Calculated properties

## SnGa5Ba5 [P-6m2, no. 187], neutral Ga monovacancy (V(Ga)), 3k site at (0.81, 0.19, 0.5), Ga-rich conditions
r2SCAN results
E_f (unrelaxed): 1.65 eV

## BaInBO3F2 [P6_3/m, no. 176], neutral B monovacancy (V(B)), in the boron-rich limit
r2SCAN results
E_f (unrelaxed): 11.09 eV
total moment difference (final − initial): 1 μB

## YMoC2 [Pnma], neutral C vacancy, site 4c at 0.16 0.25 0.75, C-rich
r2SCAN results
E_f (unrelaxed): 0.60 eV
total moment difference (final − initial): 0.0 μB

## Zn8Se7S [F-43m, no. 216], neutral S monovacancy (V(S)), in the sulfur-rich limit
r2SCAN results
E_f (unrelaxed): 4.61 eV
total moment difference (final − initial): 0.0 μB

## Ba2VN3 [Cmce], neutral V vacancy, V-rich
r2SCAN results
E_f (unrelaxed): 13.10 eV
total moment difference (final − initial): 1 μB

## B2 FeCo [Pm-3m], neutral Fe vacancy, Fe-rich
r2SCAN results
E_f (unrelaxed): 2.53 eV
total moment difference (final − initial): -5 μB

## B2 RhMg, neutral Mg monovacancy (V(Mg)), in the magnesium-rich limit
r2SCAN results
remark: ends as Rh on Mg's site beside a vacancy of Rh
E_f (unrelaxed): 3.81 eV
total moment difference (final − initial): 0.0 μB

## ZnAg2Mg [Fm-3m, no. 225], neutral Mg monovacancy (V(Mg)), in the magnesium-rich limit
r2SCAN results
E_f (unrelaxed): 1.42 eV
total moment difference (final − initial): 0.0 μB

## CoFe2Ge [F-43m, no. 216], neutral Fe monovacancy (V(Fe)), lattice site 4a (0 0 0), μ_Fe at the Fe-rich limit
r2SCAN results
E_f (unrelaxed): 0.37 eV
total moment difference (final − initial): -0.8 μB

## orthorhombic antiperovskite Ca3SiO [Pnma, no. 62], neutral Si monovacancy (V(Si)), in the silicon-rich limit
r2SCAN results
E_f (unrelaxed): 3.55 eV

## monoclinic Nb2SrO6, neutral Nb monovacancy (V(Nb)), Wyckoff position 4e at (0.48, 0.03, 0.36), Nb-rich limit
r2SCAN results
E_f (unrelaxed): 19.24 eV
total moment difference (final − initial): 1 μB

## ZnCdTe2 [P-4m2, no. 115], neutral Cd monovacancy (V(Cd)), in the cadmium-rich limit
r2SCAN+rVV10 results
E_f (unrelaxed): 3.03 eV
total moment difference (final − initial): 0.0 μB

## In3Rh [P4_2/mnm, no. 136], neutral Rh monovacancy (V(Rh)), in the rhodium-rich limit
r2SCAN results
E_f (unrelaxed): 2.18 eV
total moment difference (final − initial): 0.0 μB

## Co12Ca2P7 [P-6, no. 174], neutral Ca monovacancy (V(Ca)), lattice site 1a (0 0 0), μ_Ca at the Ca-rich limit
r2SCAN results
E_f (unrelaxed): 3.04 eV
total moment difference (final − initial): -1.2 μB

## ScSr2F7 [P2_1/c, no. 14], neutral Sr monovacancy (V(Sr)), Wyckoff position 4e at (0.24, 0.06, 0.32), Sr-rich limit
r2SCAN results
E_f (unrelaxed): 15.66 eV
total moment difference (final − initial): 2 μB

## TiPrNaO4 [P4/nmm, no. 129], neutral O monovacancy (V(O)), 4f site (0.75, 0.25, 0.26), under O-rich conditions
r2SCAN results
E_f (unrelaxed): 6.14 eV
change in total magnetic moment excluding 4f moments: 0.0 μB

## K3PtH5 [P4/mbm], neutral Pt vacancy, Pt-rich
r2SCAN results
E_f (unrelaxed): 6.67 eV
total moment difference (final − initial): 0.0 μB

## GaAl3O6 [P-1], neutral O vacancy, site 2i at 0.26 0.51 0.0, O-rich
r2SCAN results
E_f (unrelaxed): 6.24 eV
total moment difference (final − initial): 0.0 μB

## AlGa3Au4La2 [P-4m2, no. 115], neutral Ga monovacancy (V(Ga)), 2g position, fractional coordinates 0, 0.5, 0.87, Ga-rich chemical potential
r2SCAN results
E_f (unrelaxed): 1.80 eV

## Cr2NiS4 [C2/m, no. 12], neutral Cr monovacancy (V(Cr)), in the chromium-rich limit
r2SCAN results
E_f (unrelaxed): 4.78 eV

## Nb3B3C [Cmcm, no. 63], neutral C monovacancy (V(C)), in the carbon-rich limit
r2SCAN results
E_f (unrelaxed): 1.53 eV
total moment difference (final − initial): 0.0 μB

## MoTa12O33 [C2, no. 5], neutral Ta monovacancy (V(Ta)), Wyckoff 4c, x = 0.13, y = 0.5, z = 0.23, tantalum-rich
r2SCAN results
E_f (unrelaxed): 19.90 eV
total moment difference (final − initial): 1 μB

## In4Cu3Sr8N5 [Immm, no. 71], neutral In monovacancy (V(In)), 4g position, fractional coordinates 0, 0.35, 0, In-rich chemical potential
r2SCAN results
E_f (unrelaxed): 1.03 eV
total moment difference (final − initial): 0.0 μB

## rock-salt SnSe, neutral Se monovacancy (V(Se)), in the selenium-rich limit
r2SCAN+rVV10 results
E_f (unrelaxed): 2.71 eV
total moment difference (final − initial): 0.0 μB